monoclinic HfO$_{2}$($\bar{1}$11) fluorinated to 18.3 F atoms/nm², surface O atom (bonded to 3 Hf; 4.7 Å below the adsorbate-free surface's top heavy atom; one of 2 alike) beside intact adsorbed AlCl3, θ = 0.76 nm⁻²
functional: r2SCAN on r2SCAN+rVV10 geometries
remark: the surface is metastable, as it has a lower form; a bond of the surface opens
ground-state q$_{Bader}$(O): -1.28 e
Bader charge on O in the core-hole state, including the charge of the hole: -0.78 e

hydroxyl-terminated hexagonal La$_{2}$O$_{3}$(0001) with a surface OH density of 10.0 nm⁻², O atom (bonded to C, and to 2 La of the surface) of intact adsorbed acetic acid, θ = 0.83 nm⁻²
functional: r2SCAN on r2SCAN+rVV10 geometries
remark: one of several forms of this termination; the surface is metastable, as it has a lower form; at best metastable, as a reacted form is lower; a bond of the surface opens; a little less sure, as it converged slowly
Bader charge on O in the core-hole state, including the charge of the hole: -0.76 e
ΔN$_{Bader}$ of the adsorbate (core-hole state minus ground state, overestimates charge transfer): 0.27

OH-terminated α-cristobalite SiO$_{2}$(101) bearing 4.9 single Si–OH groups per square nanometer, O atom (in C13H17O4Zr; bonded to 2 O) of the adsorbed product of the step O-Zr(MeCp)2(OMe)* + O3 → O-Zr(MeCp)(OMe)(MeCpO3)* (earlier: Zr(MeCp)2Me(OMe) binds at O-H and loses Me as CH4), θ = 0.61 nm⁻²
functional: r2SCAN on r2SCAN+rVV10 geometries
remark: the product may have lower forms; less sure, as electrons probably drifted into a level that the hole pulls down
Bader charge on O in the core-hole state, including the charge of the hole: 0.00 e
ΔN$_{Bader}$ of the adsorbate (core-hole state minus ground state, overestimates charge transfer): 0.08